Calculated properties

compound  space group  system  functional  mean density of states in a window of roughly ±0.4 eV centred on EF [states/eV per atom]
Pd2Ni2GeSi  P4mm  -  DFT (r2SCAN)  0.193
ordered Hf0.5Zr0.5V2  F-43m  -  DFT (PBEsol)  1.809
NaTi7Al4N4  Aem2  two solute atoms far from each other  r2SCAN-L  0.413
TaPd  P4/nmm  W substituting for Pd, 6.25% W  DFT (r2SCAN)  0.553